Simulation summary

crystal	space group	case	functional	remark	result	observed
Cu(1 1 2) surface	#225	unreconstructed, vicinal to (111)	r2SCAN+rVV10 on rescaled PBEsol geometries	not checked against measurements	surface energy γ 2.05 J/m²	Cu (Fm-3m): mean surface energy = 1.67 J/m² (solid-vapour, used for boundary data at 1065 C)
surface reaction SiH₄* → SiH₃* + H* on the Ni-terminated δ-Ni₂Si(100) surface (axes b < a < c)	-	-	optB88-vdW//rev-vdW-DF2	the same calculation in rev-vdW-DF2 missed its lab check	Ea from the adsorbed reactant 0.09 eV; Ea,app (from the gas-phase reactant) -1.46 eV	-
the reaction SiH2N(C(CH3)(NCH(CH3)2))(CH(CH3)2)* → SiHN(C(CH3)(NCH(CH3)2))(CH(CH3)2)* + H* on Co/Si-terminated CoSi(100)	-	-	harmonic transition-state theory on RPBE//rev-vdW-DF2	-	200 °C forward rate constant, log10(k/s⁻¹) 10.5; 300 °C forward rate constant, log10(k/s⁻¹) 10.9; 400 °C forward rate constant, log10(k/s⁻¹) 11.2; log10 of the reverse rate constant in s⁻¹ at 300 °C, per site at unit coverages 11.9	-
the reaction CH2CH* → C2H2* + H* on Si-terminated PtSi(011) (axes b < a < c)	-	-	optB88-vdW//rev-vdW-DF2	not checked against measurements	energy of reaction with all species adsorbed separately 0.00 eV	-
isolated Rh adatom on a monolayer of Cu grown pseudomorphically on Rh(111)	-	-	r2SCAN+rVV10	not checked against measurements; the slab's magnetism may be an artefact; the added element's arrangement is assumed	ΔE_hop, easy direction 0.064 eV; exchange diffusion barrier with a surface atom 0.177 eV	-
gas-phase dissociative ionization e⁻ + PH2(iPr) → PH2 + iPr⁺ + 2 e⁻	-	-	B2GP-PLYP-D3(BJ)//ωB97X-D3(BJ)	not checked against measurements	minimum energy thermochemically required for the reaction at 0 K 10.08 eV	-
amorphous In-Ga-Zn oxide (In:Ga:Zn = 2:1:1)	-	Zn atom (bonded to 4 O; 3.34 Å from the defect) at an O vacancy holding two H (charge 0; as two H on metals; the missing O was bonded to 2 In and 2 Zn; nearest metals Zn at 2.0 Å, In at 2.1 Å, In at 2.2 Å, Zn at 2.5 Å and Zn at 3.4 Å)	LAK on r2SCAN geometries	such values missed their lab check; a learned potential made the glass	C_Q(⁶⁷Zn) -20.7 MHz	-
reactant complex of the gas-phase reaction Si(CH3)2(N(CH3)2)2 + cyclo[OSiH2OSiH2] → Si(CH3)2(N(CH3)2)(OSiH2OSiH2N(CH3)2)	-	singlet; second reactant: a molecular model of a siloxane ring of two Si; surface modeled: silica	ωB97X-D3(BJ)	-	molar entropy at 298 K and 1 bar referenced to the isolated reactants -199.1 J/(mol K); Hirshfeld charge of the first reactant fragment 0.30 e	-